Computed values

- dissociative (e,2e) reaction of gas-phase SbO(OH) leading to neutral Sb(OH) and the O⁺ ion: B2GP-PLYP-D3(BJ)//ωB97X-D3(BJ) (remark: not checked against measurements) thermochemical reaction threshold ΔE(0 K) 18.50 eV
- capture of a free electron by vapor-phase SnF(OH)₃ with dissociation to SnF(OH)₂⁻ + OH: r2SCAN-D4//ωB97X-D3(BJ) (remark: not checked against measurements) thermochemical reaction threshold ΔE(0 K) 0.34 eV
- wz-Al₀.₆₇Sc₀.₃₃N with a cation-site In concentration of 2.08%, fully relaxed Al₃₁Sc₁₆InN₄₈ supercell, one special quasi-random structure: r2SCAN (remark: not checked against measurements) lattice constant a 3.272 Å, c-axis lattice constant 5.032 Å
- InGaZnO₄ in the amorphous phase, O atom (bonded to 1 Ga and 2 Zn; to 1 In, 1 Ga and 2 Zn without the defect; 2.96 Å from the defect) at an O vacancy holding one H (charge -1; as H on metal; the missing O was bonded to 1 Ga and 2 Zn; nearest metals Ga at 1.7 Å, Zn at 1.9 Å, Zn at 2.1 Å, Ga at 3.2 Å and Ga at 3.6 Å): r2SCAN (remark: such values missed their lab check; a learned potential made the glass; it may ionize in a larger cell; metals trap two of the electrons, and in HSE06 such forms are almost never as stable as charge +1) electric quadrupole coupling constant C_Q of the O-17 nucleus 3.86 MHz, ηQ 0.89
- a-Si₃N₄ with 4.3 NH₂/nm² and 4.3 NH/nm², reaction N-H* + HfCl4 → N-HfCl3* + HCl at a full inhibitor layer of methanesulfonic acid (bound by MeSO3H + NH2* → CH3SO3* + NH3; 3.4 per nm²), 10 Pa gas pressure, 1.16 nm² cell: transition-state theory on ωB97M-V//r2SCAN+rVV10 (remark: not checked against measurements; its edge-sharing tetrahedra may be unusually reactive; one patch of a glass that a learned potential made; the slab has a lower form; with estimated vibrations) lg(k/s⁻¹) for the reaction starting from the adsorbed state, 250 °C -8.0
- water-induced rupture of the Ge–Ge bond in the model SiGe cluster Ge(SiH₃)₂(OH)-GeH₃ in aqueous medium, in neat water with 3 additional explicit waters, associative route: LC-ωPBE-D3(BJ)/SMD//B3LYP-D4 (remark: this method missed its lab check) Gibbs free energy of the reactant complex relative to the separated reactants at 25 °C 13.7 kJ mol⁻¹, free-energy difference at 25 °C (first intermediate, an adduct, minus separated reactants) 140.4 kJ mol⁻¹, ΔG(separated reactants → TS2) for Ge–Ge bond cleavage at 25 °C 158.8 kJ mol⁻¹, Gibbs energy of the 2nd intermediate with respect to the infinitely separated reactants at 25 °C (bond ruptured, new group attached to the centre) 157.2 kJ mol⁻¹, Gibbs free energy of intermediate 3 (bond cleaved, new group on the central atom) relative to the separated reactants at 25 °C 146.6 kJ mol⁻¹, free energy of the product complex with respect to the isolated reactants at 25 °C 17.9 kJ mol⁻¹
- gas-phase reaction TaEt → Ta + Et: a collision-limit estimate on PBE0-D3(BJ) (remark: not checked against measurements; spin-orbit coupling is treated only roughly) common logarithm of an upper bound on the high-pressure-limit rate constant in s⁻¹ at 200 °C -5.8, common logarithm of an upper bound on the high-pressure-limit rate constant in s⁻¹ at 300 °C -2.1, common logarithm of an upper bound on the high-pressure-limit rate constant in s⁻¹ at 400 °C 0.6
- antipolar orthorhombic Pbca Hf₀.₅Zr₀.₅O₂ with an erbium cation fraction of 12.5% and a compensating oxygen-vacancy concentration of 3.12% of O sites, fully relaxed Hf₁₄Zr₁₄Er₄O₆₂ supercell, one special quasi-random structure: r2SCAN+rVV10 ECN(Er) 6.7, mean interatomic distance from Er to its bonded neighbors 2.275 Å, ECN(Hf) 6.6, mean interatomic distance from Hf to its bonded neighbors 2.124 Å, ECN(Zr) 6.6, mean interatomic distance from Zr to its bonded neighbors 2.142 Å
- gaseous Ge2H6, name: digermane: CCSD(T)//ωB97X-D3(BJ) (remark: not checked against measurements) AIE 9.35 eV
- Mo(CH2CHCH2)Cp(CO)2 adsorbed on Mo(110) precovered with 2.9 CH2CHCH2 per nm², surface cell area 1.75 nm²: RPBE//rev-vdW-DF2 (remark: the same calculation in rev-vdW-DF2 missed its lab check on clean surfaces; the layer rearranges into a higher form than its reference, and a lower one may exist; an adsorbed state may be short-lived; it may split as it lands; the search may have missed a lower arrangement of the layer) change in E_ads with respect to the pristine surface (positive = less strongly bound) 3.32 eV
- 180° domain wall on the (101̄0) plane in wurtzite InN, zigzag polarity-inversion boundary (IDB*), +4% strain along both axes perpendicular to the polar axis: r2SCAN (remark: not checked against measurements; one structure has almost no gap) domain wall energy 160.8 mJ/m², Peierls barrier of the domain wall per unit area 216.5 mJ/m²
- 0°-aligned MoSe₂ bilayer undergoing interlayer slip from AbA-BcB to AbA-CaC stacking, with +2% biaxial strain applied, stacking notation starts at the bottom, capitals mark anions: r2SCAN+rVV10 (remark: not checked against measurements) lattice constant (fixed at the monolayer value under this strain) 3.368 Å, change in the electrostatic potential offset (upper vacuum plateau minus lower) 109.6 mV, out-of-plane 2D switchable polarisation (magnitude of ΔPz/2) 0.485 pC/m, interlayer cohesive energy 20.85 meV/Å^2, potential energy barrier for sliding one layer over the other 16.60 meV per unit cell, interlayer slip barrier per unit interface area 1.689 meV/Å^2
- amorphous In-Ga-Zn oxide (In:Ga:Zn = 3:1:1), O atom (bonded to 2 In, 1 Ga and 1 Zn; 2.64 Å from the defect) at an O vacancy holding one H (charge -1; as H on metal; the missing O was bonded to 2 In and 1 Zn; nearest metals In at 1.6 Å, In at 2.1 Å, In at 2.2 Å, Zn at 2.6 Å and Zn at 3.1 Å): LAK on r2SCAN geometries (remark: such values missed their lab check; a learned potential made the glass; it may ionize in a larger cell; metals trap two of the electrons, and in HSE06 such forms are almost never as stable as charge +1) electric quadrupole coupling constant C_Q of the O-17 nucleus -0.60 MHz
- w-AlN, nitrogen vacancy adjacent to an interstitial hydrogen atom (V_N–Hᵢ), charge -1, spin 1/2, about C1 symmetry, nucleus: Al with 3 N at 1.90 to 1.94 Å, 3.07 Å from the atom with the most spin: HSE06 (remark: the isotropic part lacks core polarization) ²⁷Al principal hyperfine constant Aii (smallest in magnitude) 180 MHz, aluminum-27 A-tensor principal value ranked second by magnitude 184 MHz, largest-magnitude principal component of A(²⁷Al) 231 MHz
- oxygen vacancy with incorporated nitrogen near the interface between amorphous Al₂O₃ and the amorphous InGaZnO₄ beneath it, 0.2 Å deep in a-InGaZnO₄, measured from interface 1: HSE06 (remark: one site in one model; not checked against measurements) N binding energy at fixed charge state q = +1 (free-atom reference, positive = bound) 3.59 eV, N binding energy at fixed charge state q = 0 (free-atom reference, positive = bound) 3.69 eV
- amorphous InGaZnO_x (In/Ga/Zn molar ratio 1/3/2), O atom (bonded to 2 In and 1 Ga at 1.88 to 2.18 Å), quenched structure 3, no defects: r2SCAN (remark: such values missed their lab check; a learned potential made the glass) electric quadrupole coupling constant C_Q of the O-17 nucleus 4.68 MHz, ηQ 0.27
- reaction Ca(O₂CH)⁺(g) → Ca⁺(g) + O₂CH(g): ωB97M-V//ωB97X-D3(BJ) (remark: not checked against measurements) reaction energy for dissociation at 0 K 5.38 eV
- adlayer of Me-amd on Al-terminated RuAl(100), 1.61 nm² cell, Me-amd: N,N'-dimethylacetamidinate: rev-vdW-DF2 (remark: at best metastable in rev-vdW-DF2; a forced packing, past saturation) φ (coverage 5.0 nm⁻²) 3.18 eV, mean Bader partial charge summed over each adsorbate, at 5.0 adsorbates per square nanometer -0.92 e
- Σ65 (11 3 0)[001] symmetric tilt grain boundary in bcc W: PBEsol (remark: not checked against measurements) work of separation into two free surfaces 5.72 J/m^2
- Al₂O₃ glass, one Ar atom, at the bottleneck of one cell, in a ring of 5 Al and 5 O atoms, centered 1.9 Å from the nearest atom of the unperturbed glass, shortest contact Ar–Al 2.46 Å: transition-state theory on r2SCAN+rVV10 (remark: not checked against measurements; a learned potential made the glass; bonds of the glass change; uncertain by an order of magnitude or more; a real film may be far more permeable) base-10 logarithm of the gas permeability of that cell in mol/(m·s·Pa) at 25 °C in the dilute limit -97.4, base-10 logarithm of the gas permeability of that cell in mol/(m·s·Pa) at 200 °C in the dilute limit -66.7, base-10 logarithm of the gas permeability of that cell in mol/(m·s·Pa) at 400 °C in the dilute limit -51.2
- gas-phase dissociative ionization e⁻ + Ru(allyl)(CO)2 → Ru(allyl)(CO)⁺ + CO + 2 e⁻: ωB97M-V//ωB97X-D3(BJ) (remark: not checked against measurements) thermochemical reaction threshold ΔE(0 K) 8.87 eV
- HF adsorbed on bare InAs(110), coverage 0.64 per nm², intact: r2SCAN+rVV10 net QTAIM charge of the adsorbate -0.09 e, shift in the local vacuum level above the surface upon adsorption 0.05 eV
- amorphous InGaZnO_x (In/Ga/Zn molar ratio 10/1/1), O atom (bonded to 3 In and 1 Zn; 3.35 Å from the defect) at an O vacancy holding two H (charge 0; as two H on metals; the missing O was bonded to 3 In and 1 Zn; nearest metals In at 2.1 Å, In at 2.2 Å, Zn at 2.3 Å, In at 3.1 Å and In at 3.2 Å): LAK on r2SCAN geometries (remark: such values missed their lab check; a learned potential made the glass) electric quadrupole coupling constant C_Q of the O-17 nucleus 1.81 MHz
- gaseous ZrCl4(AsH3)⁺, doublet, cation of: (arsine)tetrachlorozirconium: ωB97X-D3(BJ) largest angle subtended at Zr by two Cl atoms 114 deg